Calculated properties

[r2SCAN] low-density amorphous InGaZnO4 (5.53 g/cm³), O atom (neighbours Ga at 1.82 Å (which has 4 O), Zn at 1.99 Å (5 O), In at 2.09 Å (5 O); 2.48 Å from the defect) at an O vacancy holding one H (charge +1; as H on metal; the missing O was bonded to 1 In and 2 Ga; nearest metals Ga at 1.7 Å, In at 2.2 Å, Ga at 2.5 Å, Zn at 3.0 Å and Ga at 3.5 Å) (remark: not checked against measurements; a learned potential made the glass; without the cell's charged background, about 0.2 eV higher per unit of positive charge; with the core hole its sign may differ): initial-state O 1s binding-energy shift (relative to its element's mean in the defect-free film) = 0.11 eV, initial-state O 1s binding-energy shift (relative to the same atom without the defect) = 0.60 eV